Computed values

an isolated pair of neutral O and Kr atoms, lowest electronic state found, classical scattering by the repulsive part of the potential, by centre-of-mass energy by scalar-relativistic PBE0 (remark: not checked against measurements) → momentum transfer cross-section σmt at a collision energy of 100 eV 2.58 Å², momentum transfer cross-section σmt at a collision energy of 300 eV 1.57 Å², momentum transfer cross-section σmt at a collision energy of 1000 eV 0.741 Å², momentum transfer cross-section σmt at a collision energy of 3000 eV 0.329 Å²
an isolated pair of neutral P and Br atoms, lowest electronic state found, classical scattering by the repulsive part of the potential, by centre-of-mass energy by scalar-relativistic PBE0 (remark: not checked against measurements) → momentum transfer cross-section σmt at a collision energy of 100 eV 3.75 Å², momentum transfer cross-section σmt at a collision energy of 300 eV 2.14 Å², momentum transfer cross-section σmt at a collision energy of 1000 eV 1.05 Å², momentum transfer cross-section σmt at a collision energy of 3000 eV 0.490 Å²
Xe–Re pair (neutral atoms, isolated), lowest electronic state found, classical scattering by the repulsive part of the potential, by centre-of-mass energy by scalar-relativistic LDA (remark: not checked against measurements) → momentum transfer cross-section σmt at a collision energy of 100 eV 5.83 Å², momentum transfer cross-section σmt at a collision energy of 300 eV 3.79 Å², momentum transfer cross-section σmt at a collision energy of 1000 eV 2.17 Å², momentum transfer cross-section σmt at a collision energy of 3000 eV 1.22 Å²
Ca–V pair (neutral atoms, isolated), lowest electronic state found, classical scattering by the repulsive part of the potential, by centre-of-mass energy by scalar-relativistic CCSD(T) (remark: not checked against measurements; a point of its curve is missing; less sure, as one determinant describes the pair poorly) → momentum transfer cross-section σmt at a collision energy of 100 eV 3.27 Å², momentum transfer cross-section σmt at a collision energy of 300 eV 1.89 Å², momentum transfer cross-section σmt at a collision energy of 1000 eV 0.968 Å², momentum transfer cross-section σmt at a collision energy of 3000 eV 0.451 Å²